r²SCAN predicts that a Zn atom (with a share of the trapped electrons; neighbours O at 1.91, 1.99 and 1.99 Å; nearest metal In at 2.62 Å; 4.74 Å from the defect) at interstitial H (charge -1; as a hydroxyl; nearest metals Zn at 2.3 Å, Zn at 2.5 Å, Zn at 2.7 Å, In at 2.7 Å and In at 2.7 Å) in indium zinc oxide (amorphous, 1 In per 3 Zn) (remark: not checked against measurements; a learned potential made the glass; it may ionize in a larger cell; metals trap two of the electrons, and in HSE06 such forms are almost never as stable as charge +1; without the cell's charged background, about 0.2 eV higher per unit of positive charge; with the core hole its sign may differ) has a ΔE_B(Zn 1s, initial state) with respect to the pristine-film Zn average of 0.63 eV and a Zn 1s binding energy shift without final-state effects, relative to the same atom in the absence of the defect of 0.47 eV.